First-principles data

According to r2SCAN+rVV10, the band of the O-H stretch of hydrogen-bonded OH bonded to Hf and Si (mixed with the O-H stretch of hydrogen-bonded OH bonded to Si; one mode per cell) at the reacting site after the step O-HfI3* + H2O → O-HfI2(OH)* + HI (earlier: HfI4 binds at O-H and loses I as HI) on α-cristobalite SiO2(101) with 4.9 single silanols per nm² (1.6 nm² cell) (remark: such values missed their lab check in r2SCAN+rVV10; the product may have lower forms; rough for a hydrogen-bonded group) has an anharmonic wavenumber (Morse estimate) of 3300 cm-1.